DFT results

We ran GGA-PBEsol on cubic MgZrPdAg (F-43m) and found that its volume is 17.7 Å³ per atom.
When LiNaAg2I4 (I-42m) is calculated with r2SCAN+rVV10, the mean electron effective mass is 0.28 electron masses.
We ran GGA-PBEsol on trigonal SrMgS2O8 (P-3m1) and found that its elastic constant C33 is 93.25 GPa, its elastic constant C44 is 38.51 GPa, its Poisson's ratio (Hill average) is 0.278, its longitudinal speed of sound in a polycrystal is 6.180 km/s, its transverse speed of sound in a polycrystal is 3.428 km/s and its elastic Debye temperature is 482.4 K.
We ran GGA-PBEsol on B2 YZn (Pm-3m) (at 2 GPa) (remark: without LO-TO splitting) and found that its highest zone-center phonon frequency is 154 cm⁻¹.
When monoclinic BaSrBi10 (C2/m) is calculated with GGA-PBEsol, the formation energy is -0.31 eV per atom.
We ran GGA-PBEsol on Ag3Tl2BiO6 (C2/m) and found that its mean electron effective mass is 1.01 electron masses.
When B1 PbSe (2 GPa) is calculated with HSE, the calculated band gap is 0.64 eV. When PbSe (halite, Fm-3m) at ambient pressure is measured, the band gap is 0.26 eV (298 K).
We ran optB88-vdW on tetragonal Mg6SnAl (P4/mmm) and found that its volume is 21.6 Å³ per atom.
When trigonal MgLuPt2Al2 (P-3m1) is calculated with r²SCAN, the calculated band gap is 0.00 eV.
When tetragonal Al2Se5 (I4/m) (ε_[100] = +1%, uniaxial) is calculated with GGA-PBEsol, the calculated smallest direct gap is 1.857 eV.
We ran PET-OMAD-S (machine-learned potential) on hexagonal Sc2SbP (P6_3/mmc) and found that its bulk modulus is 82 GPa.
We ran SevenNet-l3i5 (machine-learned potential) on tetragonal MoPd4 (I4/m) (+3% biaxial strain parallel to (001), zero out-of-plane strain) and found that its lowest optical phonon at the zone centre (negative if imaginary) is 90.04 cm⁻¹.
We ran r²SCAN on W5Ta4 (C2/m) and found that its density of states within about 0.2 eV of the Fermi level is 0.574 states/eV per atom.
We ran GGA-PBEsol on tetragonal MoNiSi2 (P4/nmm) and found that its volume is 12.8 Å³ per atom.
We ran MACE-MPA-0 (machine-learned potential) on tetragonal Zr2Al (I4/mcm) and found that its volume is 20.9 Å³ per atom.
When TaTi4CN4 (P3m1) is calculated with PBEsol+SOC, the largest orbital moment on one atom, in size is 0.013 μB.